Computed values

| formula | system | method | remark | result |
|---|---|---|---|---|
| amorphous Si3N4 surface with 4.3 NH2 and 4.3 NH groups per nm² | O atom (bonded to O, and to Si of the surface) of intact adsorbed O3, areal coverage of 0.86 per square nanometer | HSE06 ΔSCF on r²SCAN+rVV10 geometries | its lab check passed, but had no case like this; one small patch, and a learned potential made the glass; the surface is metastable, as it has a lower form; at best metastable, as a reacted form is lower; less sure, as electrons probably drifted into a level that the hole pulls down | O 1s BE (vs. E_vac of the adsorbate-free surface, one-point calibration to experiment) 536.64 eV |
| low-cristobalite SiO2 (101) facet terminated by single silanols at 4.9/nm² | surface O atom (bonded to H and Si, and to In of the adsorbate; donating an H bond to O; 0.1 Å below the adsorbate-free surface's top heavy atom) beside intact adsorbed InCl3, areal coverage of 0.61 per square nanometer | PBEsol ΔSCF on r²SCAN+rVV10 geometries | its lab check passed, but had no case like this | O 1s BE (vs. E_vac of the adsorbate-free surface, one-point calibration to experiment) 539.31 eV; O 1s CLS relative to the substrate component 1.37 eV |
| a-ZrO2 on a-Al2O3 | mean line of the regular O atoms inside the amorphous ZrO2 in a stack | PBEsol ΔSCF on HSE06 geometries | one small model of the interface | binding energy (BE) of oxygen 1s electrons referred to the top of the valence band of amorphous ZrO2, calibrated using one measured line 528.38 eV |
| Ru(0001), with a full layer of H in fcc hollows | O atom (in C2H2F3O2; bonded to H and C) of reacted CF3COOH (turned into C2H2F3O2 (with H from the slab, on Ru)), coverage 0.99 per nm² | RPBE ΔSCF on r²SCAN+rVV10 geometries | its lab check passed, but had no case like this; other products may be lower | O 1s core-electron binding energy (CEBE) from EF on a scale anchored to one measured line 533.05 eV |
| a-Al2O3 (7.2 OH/nm²) | surface O atom (bonded to 2 H and Al; 0.1 Å below the adsorbate-free surface's top heavy atom) beside reacted HCl (split into Cl (on Al) and H (on O)), areal coverage of 0.90 per square nanometer | PBEsol ΔSCF on r²SCAN+rVV10 geometries | its lab check passed, but had no case like this; one small patch, and a learned potential made the glass; the surface is metastable, as it has a lower form; other products may be lower | O 1s BE (vs. E_vac of the adsorbate-free surface, one-point calibration to experiment) 540.54 eV; O 1s CLS relative to the substrate component 4.50 eV |
| clean (110) surface of molybdenum | O atom (bonded to Ru) of intact adsorbed RuO4, areal coverage of 0.89 per square nanometer | RPBE ΔSCF on r²SCAN+rVV10 geometries | its lab check passed, but had no case like this; partly dissociated, with a bond stretched by over 18%; at best metastable, as a reacted form is lower; a charge-transfer final state, so the main line may lie higher | O 1s core-electron binding energy (CEBE) from EF on a scale anchored to one measured line 530.03 eV |
| Ir(111), with a quarter layer of O in fcc hollows (2×2) | surface O atom (bonded to N of the adsorbate; 1.9 Å above the adsorbate-free surface's top heavy atom) beside reacted NF3 (split into NO (with O from the slab, with no bond to the surface) and 3 × F (on Ir)), coverage 0.98 per nm² | PBEsol ΔSCF on r²SCAN+rVV10 geometries | its lab check passed, but had no case like this; other products may be lower | O 1s core-electron binding energy (CEBE) from EF on a scale anchored to one measured line 534.09 eV |
| clean (111) surface of copper | O atom (in CH3O; bonded to C, and to 3 Cu of the surface) of reacted Ge(OMe)4 (split into C3H9GeO3 (on Cu) and CH3O (on Cu)), areal coverage of 1.14 per square nanometer | r²SCAN ΔSCF on r²SCAN+rVV10 geometries | its lab check passed, but had no case like this; other products may be lower | O 1s core-electron binding energy (CEBE) from EF on a scale anchored to one measured line 530.91 eV |
| orthorhombic Hf0.5Zr0.5O2 MIM structure with W(001) electrodes | O atom (bonded to 1 Zr at 1.90 Å and 1 W at 1.91 Å with an angle of 142°; 1.7 Å into the orthorhombic Hf0.5Zr0.5O2 from the electrode's outer plane that the polarization points away from) in a stack | r²SCAN ΔSCF | atoms' shifts narrowly missed their lab check; one small model of the interface; the oxide's binding energies are probably too high | BE(O 1s) from the Fermi level after calibration against a single measured line 530.82 eV |
| orthorhombic Hf0.5Zr0.5O2 capacitor with TiN(111) electrodes and an excess of 5.6 oxygen atoms per nm² | O atom (bonded to 3 Ti at 2.17 to 2.27 Å and 2 Zr at 2.18 to 2.43 Å; 3.3 Å from the defect's centre; 1.4 Å outside the electrode's outer plane that the polarization points away from) at Cl on O's site (1.6 Å into the orthorhombic Hf0.5Zr0.5O2 from the electrode's outer plane that the polarization points away from) in a stack | PBEsol ΔSCF on r²SCAN geometries | atoms' shifts narrowly missed their lab check; one small model of the interface; the oxide has a head-to-head domain wall; the oxide's binding energies are probably too high | BE(O 1s) from the Fermi level after calibration against a single measured line 531.65 eV |
| hydroxylated MgO(111), with 13.1 bridging OH per nm² | surface O atom (bonded to H, and to O of the adsorbate; donating an H bond to O; 1.4 Å above the adsorbate-free surface's top heavy atom) beside reacted atomic O (turned into HO2 (with OH from the slab, on Mg)), coverage 1.09 per nm² | r²SCAN ΔSCF on r²SCAN+rVV10 geometries | other products may be lower; less sure, as electrons probably drifted into a level that the hole pulls down | O 1s BE (vs. E_vac of the adsorbate-free surface, one-point calibration to experiment) 536.18 eV; O 1s CLS relative to the substrate component 3.95 eV; final-state term of ΔEB(O 1s) relative to the substrate peak 0.25 eV |
| hydroxylated hexagonal La2O3(0001), with 10.0 OH per nm² | O atom (in CH3O3S; bonded to S, and to La of the surface; accepting an H bond from O) of the adsorbed product of the step OH* + MeSO3H → O3SMe* + H2O, coverage 0.83 per nm² | r²SCAN ΔSCF on r²SCAN+rVV10 geometries | its lab check passed, but had no case like this; one of several forms of this termination; the surface is metastable, as it has a lower form; the product may have lower forms; a little less sure, as it converged slowly | O 1s BE (vs. E_vac of the adsorbate-free surface, one-point calibration to experiment) 536.13 eV |